First-principles data

HSE06 on r2SCAN geometries run on amorphous GaZnO_x (Ga/Zn = 1/1), Zn atom (neighbours O at 1.92, 1.98, 2.05 and 2.17 Å; nearest metal Ga at 2.82 Å; 2.34 Å from the defect) at an O vacancy holding one H (charge 0; as H on metal; the missing O was bonded to 1 Ga and 2 Zn; nearest metals Ga at 1.6 Å, Zn at 1.7 Å, Zn at 2.3 Å, Ga at 3.2 Å and Ga at 3.4 Å) (remark: a learned potential made the glass; this form is never the stable one in HSE06) finished: s contribution to the local spin moment in the PAW sphere = -0.001 electrons, α minus β p-electron population in the atom's PAW sphere = 0.001 electrons, n_d↑ − n_d↓ in the atom's PAW sphere = 0.003 electrons
LAK on r2SCAN geometries run on amorphous Ga2O3, Ga atom (neighbours O at 1.85, 1.88, 1.90 and 1.96 Å; nearest metal Ga at 2.99 Å; 3.76 Å from the defect) at an O vacancy (charge +1; the missing O was bonded to 3 Ga; nearest metals Ga at 1.7 Å, Ga at 1.7 Å, Ga at 1.8 Å, Ga at 3.7 Å and Ga at 3.7 Å) (remark: a learned potential made the glass; this form is never the stable one in HSE06) finished: s contribution to the local spin moment in the PAW sphere = 0.005 electrons, α minus β p-electron population in the atom's PAW sphere = 0.005 electrons, n_d↑ − n_d↓ in the atom's PAW sphere = 0.001 electrons
HSE06 on r2SCAN geometries run on amorphous GaZnO_x (Ga/Zn = 1/5), Zn atom (neighbours O at 1.92, 1.98, 2.03 and 2.05 Å; nearest metal Zn at 2.85 Å; 4.3 Å from the defect) at an O vacancy (charge +1; the missing O was bonded to 2 Ga and 1 Zn; nearest metals Ga at 1.6 Å, Zn at 2.0 Å, Ga at 2.9 Å, Zn at 3.0 Å and Ga at 3.4 Å) (remark: a learned potential made the glass; this form is never the stable one in HSE06) finished: s contribution to the local spin moment in the PAW sphere = 0.002 electrons, α minus β p-electron population in the atom's PAW sphere = 0.002 electrons, n_d↑ − n_d↓ in the atom's PAW sphere = 0.001 electrons
DFT-r2SCAN run on amorphous InGaZnO4 with a low mass density of 5.24 g cm⁻³, Ga atom (neighbours O at 1.84, 1.88 and 1.91 Å; nearest metal Zn at 2.68 Å; 1.57 Å from the defect) with the most spin in its sphere at an O vacancy (charge +1; the missing O was bonded to 1 In, 1 Ga and 1 Zn; nearest metals Ga at 1.6 Å, Zn at 2.4 Å, In at 3.3 Å, Zn at 3.3 Å and Zn at 3.4 Å) (remark: a learned potential made the glass; this form is never the stable one in HSE06) finished: s contribution to the local spin moment in the PAW sphere = 0.128 electrons, α minus β p-electron population in the atom's PAW sphere = 0.112 electrons, n_d↑ − n_d↓ in the atom's PAW sphere = 0.007 electrons
DFT-r2SCAN run on amorphous InZnO_x (In/Zn = 1/5), H atom (neighbours Zn at 1.74 Å (which has 4 O), Zn at 2.23 Å (4 O); nearest O at 2.25 and 2.30 Å) with the most spin in its sphere at interstitial H (charge 0; as H on metal; nearest metals Zn at 1.7 Å, Zn at 2.2 Å, Zn at 2.6 Å, In at 2.6 Å and Zn at 2.6 Å) (remark: a learned potential made the glass; this form is never the stable one in HSE06) finished: s contribution to the local spin moment in the PAW sphere = 0.233 electrons
HSE06 on r2SCAN geometries run on amorphous indium gallium zinc oxide with an atomic ratio of In:Ga:Zn = 1:3:6, Ga atom (neighbours O at 1.84, 1.86 and 1.86 Å; nearest metal Ga at 2.61 Å; 3.25 Å from the defect) with the most spin in its sphere at an O vacancy holding one H (charge 0; as H on metal; the missing O was bonded to 1 Ga and 3 Zn; nearest metals Zn at 1.5 Å, Ga at 2.1 Å, Zn at 2.6 Å, Zn at 3.1 Å and Ga at 3.2 Å) (remark: a learned potential made the glass; this form is never the stable one in HSE06) finished: s contribution to the local spin moment in the PAW sphere = 0.057 electrons, α minus β p-electron population in the atom's PAW sphere = 0.099 electrons, n_d↑ − n_d↓ in the atom's PAW sphere = 0.016 electrons
DFT-r2SCAN run on amorphous indium gallium zinc oxide with an atomic ratio of In:Ga:Zn = 5:1:3, In atom (neighbours O at 2.13, 2.18, 2.19, 2.20 and 2.60 Å; nearest metal Zn at 3.06 Å; 2.04 Å from the defect) with the most spin in its sphere at an O vacancy holding one H (charge 0; as H on metal; the missing O was bonded to 2 In, 1 Ga and 1 Zn; nearest metals In at 2.0 Å, In at 2.0 Å, In at 2.6 Å, In at 3.3 Å and Ga at 3.5 Å) (remark: a learned potential made the glass; the structure isn't a minimum in HSE06; it may ionize in a larger cell; this form is never the stable one in HSE06) finished: s contribution to the local spin moment in the PAW sphere = 0.090 electrons, α minus β p-electron population in the atom's PAW sphere = 0.043 electrons, n_d↑ − n_d↓ in the atom's PAW sphere = 0.006 electrons
LAK on r2SCAN geometries run on amorphous indium gallium zinc oxide with an atomic ratio of In:Ga:Zn = 4:2:3, In atom (neighbours O at 2.12, 2.12, 2.15, 2.17 and 2.24 Å; nearest metal In at 2.98 Å; 2.57 Å from the defect) at an O vacancy (charge +1; the missing O was bonded to 3 In and 1 Zn; nearest metals Zn at 2.0 Å, In at 2.1 Å, In at 2.6 Å, In at 3.1 Å and Zn at 3.6 Å) (remark: a learned potential made the glass; it may ionize in a larger cell; this form is never the stable one in HSE06) finished: s contribution to the local spin moment in the PAW sphere = 0.007 electrons, α minus β p-electron population in the atom's PAW sphere = 0.001 electrons, n_d↑ − n_d↓ in the atom's PAW sphere = 0.001 electrons